{"formula": "ordered BeHg0.5Zn0.5S2", "sg": "Cm", "xc": "HSE", "formation energy [eV per atom]": -0.8}
{"formula": "NiSbSn", "sg": "R-3m", "xc": "GGA-PBEsol", "formation energy [eV per atom]": -0.2}